According to DFT (PBEsol), ZrO2, orthorhombic Pbca, antipolar, V_O site fraction 3.12%, uncompensated (clamped to the polar phase's (001) plane at 0% biaxial strain, in its own lowest orientation, Zr32O62 cell) (remark: not checked against measurements) has a shortest lattice parameter of the pseudocubic cell of 5.020 Å, an intermediate-length cell edge in the pseudocubic setting of 5.052 Å and a longest pseudocubic lattice constant of 5.254 Å.

At the ωB97M-V with measured sublimation enthalpies level, the reaction 1/2 [Cu(Me-amd)]2(g) + 1/2 B2H6(g) → Cu(s) + BH2N(C(CH3)(NCH3))(CH3)(g) + 1/2 H2(g) (Me-amd: N,N'-dimethylacetamidinate) (remark: this method missed its lab check) shows a ΔH_298K for the reaction of -1.09 eV.

At the rev-vdW-DF2//r2SCAN+rVV10 level, HBr adsorbed on fluorinated α-Al2O3(0001), with 5.1 terminal F and 5.1 bridging F per nm² (coverage 0.73 per nm², intact) (remark: not checked against measurements) shows an adsorption energy (negative if bound) of -0.29 eV.

At the r2SCAN+rVV10 level, a freestanding 10-cation-layer (010) slab cleaved from bulk C2/m β-Ga2O3 (indexed on a 12.2 × 3.0 × 5.8 Å cell, with 2 × (3 O replaced by 2 N) on each face per 69 Å² cell) (remark: not checked against measurements; it may have no barrier to the lower form; only metastable) shows an average bond length of 3-fold coordinated N at the surface with the higher vacuum level of 1.88 Å, an average Bader charge of 3-fold cation-coordinated nitrogen at the higher-vacuum-level surface of -1.50 e, an average bond length of 2-fold coordinated O at the surface with the higher vacuum level of 1.81 Å, an average Bader charge of 2-fold cation-coordinated oxygen at the higher-vacuum-level surface of -1.19 e, an average bond length of 3-fold coordinated O at the surface with the higher vacuum level of 1.95 Å and an average Bader charge of 3-fold cation-coordinated oxygen at the higher-vacuum-level surface of -1.29 e.

According to rev-vdW-DF2, an ordered monolayer of the thiol C6H6S (R-SH → RS* + ½ H2, R = phenyl) on bare Ni(111) (4.81 molecules per nm², 2 per cell) (remark: this kind of calculation missed its lab check; such changes were mostly too negative) has a work function change upon coating of -1.94 eV.

According to DD-PBE0 on HSE06 geometries, hafnium-site barium in m-HfO2 (charge -1, spin 1/2, about C1 symmetry, nucleus: O with 2 Hf at 2.00 to 2.06 Å, 1 O at 2.04 Å and 1 Ba at 2.45 Å, 2.04 Å from the atom with the most spin) (remark: this charge is never the stable one) has an a_iso(¹⁷O) of -62.3 MHz, a ¹⁷O dipolar hyperfine coupling T (A∥ = a_iso + 2T) of -72.8 MHz, a CQ(¹⁷O) of -6.42 MHz and a net spin within the atom's Voronoi cell of 0.430 electrons.

At the r2SCAN-D4//ωB97X-D3(BJ) level, the product complex for the gas-phase silylation reaction HfI4 + SiH2Cl2 → Hf(SiHCl2)I3 + HI (singlet) (remark: not checked against measurements) shows a ΔH(298 K) relative to separated reactants of 163.5 kJ/mol.

At the RPBE level, a single W adatom on Ta(110) with Ge in a quarter of its top layer (remark: not checked against measurements; a lower route may have been missed; a lower site may have been missed; the adatom is metastable, as it's lower once it enters or rearranges the surface; it may sink or react before it hops; probably depends on the cell's size; the clean slab's structure differs between functionals; the added element's arrangement is assumed) shows an Ed (hopping, easiest direction) of 1.407 eV.

According to rev-vdW-DF2, a 4 ML WSe2 film with layer sequence (AbA)(BcB)(CaC)(AcA) (sites lettered from the bottom, anions in capitals) (remark: not checked against measurements; sensitive to the choice of valence shells) has an interlayer binding energy per interface of 22.66 meV/Å².

At the r2SCAN molecular dynamics level, the recoil ejection of Cl from the surface of surface formed when 1.6 Cl atoms per nm² are added to clean Ge(100) with p(2×2) dimer buckling (kick along the outward normal to the Cl atom, which has 1 Cl-Ge bond to the surface and is outermost, 1.28 nm² cell at 0 K, one trajectory after a recoil of 4.011 eV) shows a force on chlorine directed back towards the surface at 13.16 fs of 2.19 eV/Å, a force on chlorine directed back towards the surface at 24.93 fs of 1.87 eV/Å, a force on chlorine directed back towards the surface at 42.28 fs of 1.34 eV/Å, a force on chlorine directed back towards the surface at 64.3 fs of 0.63 eV/Å and a force on chlorine directed back towards the surface at 90.46 fs of 0.26 eV/Å.

At the r2SCAN + T-matrix and Boltzmann transport level, magnesium-site vanadium in MgO (charge +1, 2 unpaired electrons, no free-carrier scattering, 1e20 defects/cm³) (remark: this method missed its lab check on dopants that give free carriers; the defect's scattering is probably a little low; leaves out scattering by the defect's spin or reorientation) shows a κL (300 K, defect IFC perturbation only) of 50.5 W/(m·K).

According to r2SCAN+rVV10, one adsorbed Au atom on a (111)-oriented Pt substrate compressed by 3% along both in-plane directions (remark: this method missed its lab check on metal adatoms; the adatom is partly embedded, or the surface buckles under it; probably depends on the cell's size; the program warned about an electronic state) has an energy of adsorption from the free atom (negative for stable adsorption) of -3.224 eV.

According to HSE06 on r2SCAN geometries, B substituting for Ga at an a-type threading edge dislocation (TED) in GaN (No. 186) (Burgers vector 1/3⟨11-20⟩, line along [0001], glide plane (1-100), core structure: 8 ring, one defect per 10.4 Å of line) (remark: the same calculation in r2SCAN missed its lab check in Si) has a binding energy to the dislocation (positive = attractive) at a Fermi level 0.65 eV above the VBM of 3.82 eV and a binding energy to the dislocation (positive = attractive) at a Fermi level 2.84 eV above the VBM of 3.82 eV.

According to rev-vdW-DF2, I-precovered Mo(321) (5.4 I per nm²) with adsorbed Al(CH3)3 (1.11 nm² cell) (remark: this method missed its lab check on clean surfaces; the layer rearranges into a higher form than its reference, and a lower one may exist; an adsorbed state may be short-lived) has an adsorption energy E_ads (negative = bound) of -0.67 eV and a shift in adsorption energy vs. the clean surface (positive if weaker) of 1.79 eV.

According to hybrid DFT (HSE06), S on Si's site next to S on Si's site in diamond cubic Si (Fd-3m) (in its lowest form at each charge) has a hydrostatic strain-induced shift in formation energy for charge state q = +1 at ΔV/V = -1.5%, with EF at the valence band maximum of -5 meV, a hydrostatic strain-induced shift in formation energy for charge state q = +1 at ΔV/V = +1.5%, with EF at the valence band maximum of 1 meV, an E_f(ε) − E_f(0) for charge state q = +1 with EF at the VBM, biaxial strain ε = -2% in the (001) plane, most favorable orientation of 12 meV, an E_f(ε) − E_f(0) for charge state q = +1 with EF at the VBM, biaxial strain ε = +2% in the (001) plane, most favorable orientation of 86 meV, an E_form(ε = -1%) − E_form(ε = 0), uniaxial σ ∥ [110], q = +1, EF = EV, lowest-energy orientation of 11 meV and an E_form(ε = +1%) − E_form(ε = 0), uniaxial σ ∥ [110], q = +1, EF = EV, lowest-energy orientation of -11 meV.

According to DFT (r2SCAN), Al on Si's site next to O on C's site in 4H-SiC (P63mc) (4H polytype, charge -1, on the Si site with 4 C at 1.88 to 1.89 Å and the C site with 4 Si at 1.88 to 1.90 Å) (remark: such values missed their lab check) has a defect-induced change in the 1s binding energy of one carbon atom 2.2 Å from the center of the defect (initial-state model, relative to the perfect crystal) of -1.09 eV, an average change in carbon 1s binding energy from its perfect-crystal value for 2 atoms 2.6 Å from the defect center (initial-state approximation) of -0.93 eV, a defect-induced change in the 1s binding energy of one carbon atom 2.8 Å from the center of the defect (initial-state model, relative to the perfect crystal) of -0.30 eV, a defect-induced change in the 1s binding energy of one carbon atom 3.0 Å from the center of the defect (initial-state model, relative to the perfect crystal) of -0.42 eV, a defect-induced change in the 1s binding energy of one carbon atom 3.5 Å from the center of the defect (initial-state model, relative to the perfect crystal) of -0.33 eV and a defect-induced change in the 1s binding energy of one carbon atom 3.6 Å from the center of the defect (initial-state model, relative to the perfect crystal) of -0.54 eV.

According to optB86b-vdW on r2SCAN geometries, vacancy-assisted zirconium migration in Ti3SiC2 (No. 194) (on Si's site, paired with a vacancy of Si) (remark: not checked against measurements; activation energies built on it missed their lab check) has a migration barrier within the (001) plane of 0.99 eV and a peak energy of the highest impurity–vacancy exchange step, measured from the most strongly bound impurity–vacancy pair of 0.99 eV.

At the HSE06 on r2SCAN geometries level, an extra Co atom in amorphous Zr2Al2O7 (charge +2, mean over cells) (remark: not checked against measurements; a learned potential made the glass) shows a ΔE‡ for 10 Å migration from the lowest-energy site of 2.62 eV.

According to r2SCAN+rVV10, a single Ta atom on unsupported pristine trigonal-prismatic (1H) monolayer MoS2 at 2% equibiaxial tensile strain (at the transition state for passing through) has a perpendicular distance from the mid-plane of the sheet of 0.20 Å, a net atomic charge of Ta from Bader analysis of 1.62 e, a local magnetic moment on the Ta atom from Hirshfeld partitioning of 0.13 μB, a total spin moment of the cell of 1 μB, a nearest-neighbor Ta–S distance of 2.40 Å and a nearest-neighbor Ta–Mo distance of 2.52 Å.

According to r2SCAN + transition-state theory with a kT/h prefactor, the silicon dangling-bond defect with one germanium, one oxygen and one silicon neighbor close to the interface of SiO2 on Si0.5Ge0.5(001) strained to the silicon lattice constant (0.7 Å into the Si0.5Ge0.5 from interface 2, total charge -1, reaction: Si-H → H in one of that atom's back bonds) (remark: one path at one site in one model; a carrier stays in the bands, so the reacting atoms have another charge; the same calculation in HSE06 missed its lab check) has a decadic logarithm of the forward rate constant in 1/s, corrected for zero-point energy, at 125 °C of -9.6 and a decadic logarithm of the forward rate constant in 1/s, corrected for zero-point energy, at 400 °C of -0.2.

According to DFT (r2SCAN), Ti/C co-substituted B1-Al0.67Sc0.33N (Ti on 8.33% of cation sites, C on 8.33% of anion sites) (stress-free, one quasi-random Al28Sc16Ti4C4N44 cell) (remark: the same calculation in r2SCAN+rVV10 missed its lab check; sensitive to the k-mesh or electronic state) has a ΔE vs. wurtzite (B4) of 109.8 meV per formula unit.

At the HSE06 ΔSCF on r2SCAN+rVV10 geometries level, a surface Ti atom (bonded to 6 O; 1.4 Å below the adsorbate-free surface's top heavy atom) beside the adsorbed product of the step O-H* + Ti(OEt)4 → O-Ti(OEt)3* + EtOH on hydroxylated anatase TiO2(001) surface (4.7 terminal OH/nm²) (coverage 0.78 per nm²) (remark: its lab check passed, but had no case like this; the real surface's full reconstruction is left out; the product may have lower forms; less sure for a transition metal in a compound) shows a titanium 2p3/2 core-electron binding energy shift (ΔCEBE) from the same level in the substrate of -0.48 eV.

According to optB88-vdW//rev-vdW-DF2, PH2(ads) → PH(ads) + H(ads) on Si-terminated Mo5Si3(110) (remark: the same calculation in rev-vdW-DF2 missed its lab check; the barrier may be too low, as DFT didn't follow the whole path) has an Ea from the adsorbed reactant of 1.02 eV.

According to RPBE, a single Nb adatom on Rh(100) (remark: the same calculation in r2SCAN+rVV10 missed its lab check on metal adatoms; the adatom is metastable, as it's lower once it enters or rearranges the surface) has an energy of adsorption from the free atom (negative for stable adsorption) of -6.971 eV.

At the HSE06 ΔSCF on r2SCAN geometries level, an O atom (of a hydroxyl; neighbours Ga at 1.92 Å (which has 5 O), Zn at 2.04 Å (5 O); H at 0.963 Å; 0.96 Å from the defect) at interstitial H (charge -1; as a hydroxyl; nearest metals Zn at 2.5 Å, Ga at 2.5 Å, Ga at 2.5 Å, Ga at 2.6 Å and Ga at 2.8 Å) in amorphous Ga-Zn oxide (Ga:Zn = 5:1) (remark: a learned potential made the glass; metals trap two of the electrons; includes a lasting rearrangement of the glass; without the cell's charged background, about 0.2 eV higher per unit of positive charge) shows a ΔEB(O 1s) with respect to the pristine-film O average of 0.81 eV.

At the r2SCAN+rVV10 level, a short-circuited metal-ferroelectric-metal capacitor with (001)-oriented Pca21 Hf0.5Zr0.5O2 and RuAl(110) electrodes (8 cation planes thick, ordered alloy, CsCl-type RuAl strained to fit the film, abrupt single-domain model, polarization counted from cubic fluorite, with 1/2 O added and 1/2 H added for each outermost cation at its top interface, polarized away from the top interface, at the interface that the polarization points away from) (remark: not checked against measurements) shows an O(film)–Ru(electrode) contacts per unit interface area of 17.7 per nm², a length of the shortest contact between oxygen in the film and ruthenium in the electrode of 2.06 Å, an average O(film)–Ru(electrode) bond length of 2.20 Å, a Hf(film)–Ru(electrode) contacts per unit interface area of 6.3 per nm², a length of the shortest contact between hafnium in the film and ruthenium in the electrode of 2.84 Å and an average Hf(film)–Ru(electrode) bond length of 3.36 Å.

According to rev-vdW-DF2, the reaction SiH3N(CH3)2* → N(CH3)2* + SiH3* on Si-terminated NbSi2(10-12) precovered with 3.9 N(CH3)2 per nm² (1.53 nm² cell) (remark: this method missed its lab check on clean surfaces' barriers; the layer rearranges into a higher form than its reference, and a lower one may exist; the barrier may be far too high, as the top wasn't joined to the reactant; a lower path, on which other bonds change too, may exist; no saddle, as the path falls straight to the products) has an apparent barrier along the proposed path, referenced to the gas-phase reactant of 0.78 eV.

At the PBEsol (partly with r2SCAN force constants) + T-matrix and Boltzmann transport level, zinc-site iridium in ZnInGaO4 (No. 160) (ordered model, charge +3, no free-carrier scattering, 1e20 defects/cm³) (remark: the same calculation in r2SCAN missed its lab check on dopants that give free carriers; the defect's scattering is probably a little low; the real, disordered material conducts heat much less well) shows a κ_lat perpendicular to c at 300 K of 16.7 W/(m·K) and a lattice thermal conductivity along the c axis at 300 K of 12.8 W/(m·K).

According to DFT (PBEsol), anatase-phase TiO2 in which 2 In and 1 W replace Ti atoms in a cell of 16 formula units (lowest arrangement found, stress-free, space group C2, the ideal anatase cell's axes a ≤ b) (remark: not checked against measurements; includes local shifts around the defects) has an average polar displacement of Ti along a of 0.010 Å, an average polar shift of Ti in the b direction of 0.010 Å and an average polar displacement of Ti along c of 0.000 Å.

At the ωB97M-V//ωB97X-D3(BJ) level, the gas-phase dissociation La(vinyl)3⁺ (rearranged) → La(vinyl)2⁺ + C2H3 (remark: not checked against measurements) shows a fragmentation energy at 0 K of 3.48 eV.

At the TASK level, the oxygen vacancy (V_O) close to the interface of indium-terminated InP(001) with Al2O3 (1.1 Å into the amorphous Al2O3 from interface 1, the upper cation-terminated (001) face of InP against Al2O3, at a site bonded to 2 Al + 1 In) (remark: one site in one model; shallow levels aren't counted; a lower structure may be missing) shows an equilibrium trap charge state with the Fermi level at Ev of InP of 2 e and a thermodynamically stable charge state at EF = E_CBM in InP of 0.00 e.

According to r2SCAN+rVV10, a surface W atom (bonded to H and 10 W, and to 2 C of the adsorbate; 0.1 Å above the adsorbate-free surface's top heavy atom) beside intact adsorbed tricarbonyl(1,3-cyclohexadiene)ruthenium on adsorbate-free W (110) facet (coverage 0.88 per nm²) (remark: partly dissociated, with a bond stretched by over 18%) has a W-H bond distance of 2.12 Å, a shortest W–W bond length of 2.70 Å, a largest bond length d(W–W) of 3.18 Å, a smallest r(W–C) to the adsorbed species of 2.38 Å and a maximum bond length r_max(W–C_ads) of 2.65 Å.